Calculated properties

According to CAM-B3LYP, Sc<sub>4</sub>Te<sub>3</sub>SeCl<sub>4</sub> [#42] (remark: doubtful: it includes the strain energy of another functional's geometry) has an energy of mixing ΔE<sub>mix</sub> (reference states: ScSeCl and ScTeCl, both in space group Pmmn) of 10.99 meV atom⁻¹.